First-principles data

## a-InGaO (In:Ga = 2:1), O atom (neighbours Ga at 1.80 Å (which has 4 O), Ga at 1.81 Å (4 O); 1.99 Å from the defect) at an O vacancy (charge 0; the missing O was bonded to 2 In and 1 Ga; nearest metals In at 1.7 Å, In at 1.7 Å, Ga at 2.6 Å, Ga at 3.1 Å and Ga at 3.3 Å), 1 eV broadening, energy scale calibrated to ZnO's measured peak
r²SCAN with a full core hole results
remark: such values missed their lab check; a learned potential made the glass; it may ionize in a larger cell
onset of the O K-edge absorption (where the cross-section reaches 0.25 Mb): 531.72 eV
centroid of the O K-edge absorption (over 528 to 548 eV): 538.58 eV
peak energy of the O K-edge absorption (1st of 3 peaks): 534.6 eV
peak energy of the O K-edge absorption (2nd of 3 peaks): 537.3 eV
peak energy of the O K-edge absorption (3rd of 3 peaks): 544.7 eV